Computed values

r2SCAN meta-GGA gives α-tantalum hemicarbide in P-3m1 (+3.6% shear deformation between [11-20] and [1-100]) a near-Fermi-level density of states (DOS, window half-width ≈ 0.2 eV) of 0.229 states/eV per atom, a strain energy of 9.231 meV atom⁻¹ and a shear stress component of 5.904 GPa.

r2SCAN meta-GGA gives Ti3S2Se4 in P3m1 a near-Fermi-level density of states (DOS, window half-width ≈ 0.2 eV) of 0.199 states/eV per atom.

r2SCAN meta-GGA predicts that ZrAg2In in P2/m (remark: doubtful) has a near-Fermi-level density of states (DOS, window half-width ≈ 0.2 eV) of 0.428 states/eV per atom, a ⟨vF⟩ of 5.694 10⁵ m/s, a Hill shear modulus of 26.18 GPa, an aggregate Young's modulus Y (VRH) of 71.82 GPa, a directionally averaged bare plasma frequency of 4.823 eV and a product of resistivity and electron mean free path, averaged over directions of 15.07 10⁻¹⁶ Ω m².

OFR2 gives tungsten oxytribromide in C2/m a near-Fermi-level density of states (DOS, window half-width ≈ 0.2 eV) of 0.932 states/eV per atom.

EV93 gives TaNi6Sn in P4/mmm (-1% (110) biaxial strain) a near-Fermi-level density of states (DOS, window half-width ≈ 0.2 eV) of 0.557 states/eV per atom.

OFR2 predicts that MoCo3 in Pm-3m has a near-Fermi-level density of states (DOS, window half-width ≈ 0.2 eV) of 0.605 states/eV per atom, a ⟨vF⟩ of 2.727 10⁵ m/s, a degree of spin polarisation around EF of -10.80 % and a max. atomic spin moment ms of 0.369 μ_B.

r2SCAN meta-GGA predicts that Ca2AuIn3 in Cm has a near-Fermi-level density of states (DOS, window half-width ≈ 0.2 eV) of 0.354 states/eV per atom, a directionally averaged bare plasma frequency of 4.002 eV and a product of resistivity and electron mean free path, averaged over directions of 22.46 10⁻¹⁶ Ω m².

LDA (VWN) gives phi-AgIn2 in I4/mcm (-3% equibiaxial strain in (001), other strain components zero) a near-Fermi-level density of states (DOS, window half-width ≈ 0.2 eV) of 0.370 states/eV per atom.